Calculated properties

Formula	Symmetry	Theory	Electron-phonon coupling strength at a hole concentration of 0.1 per atom	ħω_log at a doping level of 0.1 holes per atom [meV]	Superconducting critical temperature T_c at a hole doping of 0.1 per atom (anisotropic theory) [K]	Superconducting transition temperature at a doping of 0.1 holes per atom [K]
NaZn4As3	R-3m, No. 166	GGA-PBEsol	0.46	8.8	0.8	0.7